First-principles data

Within TASK, an O vacancy near the interface of amorphous Hf0.5Zr0.5O2 on amorphous SiO2 (0.3 Å into the amorphous Hf0.5Zr0.5O2 from interface 1, at a site bonded to 1 Si + 1 Zr) (remark: one site in one model; a metastable level in HSE06; the same calculation in HSE06 missed its lab check) is found to have a trap energy ET − EV for the +1/0 transition, with respect to the a-Hf0.5Zr0.5O2 valence band of 2.01 eV.